compound & symmetry & theory & result \\
\hline
Ti$_2$Pd$_5$Pt & Pbam, #55 & r2SCAN meta-GGA & heat of formation -0.71 eV atom⁻¹ \\
AgAsS$_2$ & C2/c, #15 & r2SCAN meta-GGA & second-order elastic constant C$_{46}$ -6.5 GPa \\
SnTe$_2$ & I-42d, #122 & r²SCAN+rVV10 & splitting of the top two valence bands 0.07 eV \\
RbSbP$_2$S$_6$ & P2$_1$, #4 & r²SCAN+rVV10 & splitting of the top two valence bands 0.04 eV \\
RaSeF & C2/m, #12 & r²SCAN+rVV10 shifted to the HSE06 gap & refractive index along the b axis at 589 nm 1.98; 589 nm refractive index for polarization 24° off the c-axis 2.00; real part of the refractive index at 589 nm with the electric field 39° off the a axis 2.23 \\
RbSm$_2$CuSe$_4$ & Cmcm, #63 & r²SCAN+rVV10 & average Bader volume of Rb 26.0 Å3; average Bader volume of Sm 18.6 Å3; average Bader volume of Cu 14.8 Å3; average Bader volume of Se 34.3 Å3 \\
Sr$_2$Pt$_4$GeSb$_3$ & P-4m2, #115 & r2SCAN meta-GGA & d$_{NN}$(Pt–Ge) 2.62 Å; d$_{NN}$(Pt–Sb) 2.62 Å; d$_{NN}$(Sr–Ge) 3.49 Å \\
CrCo$_2$Pd$_6$ & Fmmm, #69 & r2SCAN meta-GGA & heat of formation -0.07 eV atom⁻¹ \\
NaLuP$_2$S$_6$ & P-1, #2 & r2SCAN meta-GGA & second-order elastic constant C$_{44}$ 23.8 GPa; second-order elastic constant C$_{55}$ 14.1 GPa; second-order elastic constant C$_{66}$ 14.2 GPa; second-order elastic constant C$_{14}$ -4.9 GPa; second-order elastic constant C$_{15}$ 4.1 GPa; second-order elastic constant C$_{16}$ -1.0 GPa \\
LiBaGdS$_3$ & Cmcm, #63 & r2SCAN meta-GGA & V$_{zz}$ at the Li nucleus -0.043 ×10²¹ V/m²; asymmetry parameter of the electric field gradient at Li 0.18; absolute value of eQV_zz/h at the lithium nucleus 0.041 MHz; highest zero-field quadrupole resonance frequency of the Li nuclei 0.021 MHz; V$_{zz}$ at the Ba nucleus 1.19 ×10²¹ V/m²; asymmetry parameter of the electric field gradient at Ba 0.56 \\
Ca$_2$Ni$_4$SnSi & P-3m1, #164 & r2SCAN meta-GGA & unscreened Drude plasma energy 5.27 eV; minimum unscreened ħω_p over polarizations 2.48 eV; lowest plasmon energy 13.23 eV; plasmonic figure of merit −ε′/ε″ at 633 nm 0.19; percentage of solar radiation absorbed by an opaque slab 42 %; luminous transmittance of a 10 nm thick film 39 % \\
Y$_4$CuS$_3$ & Cmmm, #65 & r2SCAN meta-GGA & mean Bader charge on yttrium atoms 1.71 e; mean Bader charge on copper atoms -1.93 e; mean Bader charge on sulfur atoms -1.64 e \\